Computed values

Q: What does r2SCAN+SOC give for MnS6F2 (C2/m) (-2.4% biaxial strain in the (010) plane)?
A: The maximum spin magnetic moment on a single atom is 4.538 Bohr magnetons and the largest magnitude of the atomic orbital moment μ_L is 0.000 Bohr magnetons.

Task: estimate the DFT-PBEsol result for Pb6SiGeO2 (P4/mmm).
Answer: K_0 63 GPa

Q: What does GW (G0W0 from HSE06) give for POCl3 (Pmn21) (at 4.5 GPa)?
A: The calculated band-gap energy is 8.3 eV.

Q: What does DFT-PBEsol give for BaNa2HfSe4 (I-42m)?
A: The lowest ω_opt(Γ) (< 0 if imaginary) is 55.99 1/cm, the average high-frequency dielectric constant is 5.123, the long-wavelength refractive index n_∞ averaged over polarisation directions is 2.263 and the double refraction (n_e − n_o) is 0.032.

Q: What does hybrid DFT (HSE06) give for IrSi (P21/c) (-1.2% biaxial strain in the (001) plane)?
A: The strain-induced change in total energy is 5.117 meV per atom and the average in-plane stress (tensile positive) is -5.085 GPa.

Task: estimate the DFT (r2SCAN) result for Cu4AgPt2Ru (R-3m).
Answer: density of electronic states g(E) within roughly 0.2 eV on either side of the Fermi level 0.502 states/eV per atom, DOS spin polarization near E_F -57.83 % and maximum spin magnetic moment on a single atom 1.768 Bohr magnetons

Task: estimate the DFT (r2SCAN) result for BiTiSr2S6 (R-3).
Answer: theoretical density 4.221 g cm⁻³, average nearest-neighbor distance ⟨d_NN⟩ 2.564 Å, unit-cell parameter a 7.185 Å, lattice parameter c 16.48 Å and average of the 2 shortest interatomic distances from the S site 2.577 Å

Q: What does SevenNet-l3i5 (machine-learned potential) give for lithium peroxide (P63/mmc) (started as wurtzite)?
A: The energy difference ΔE with respect to the P63/mmc phase is 381.6 meV per atom.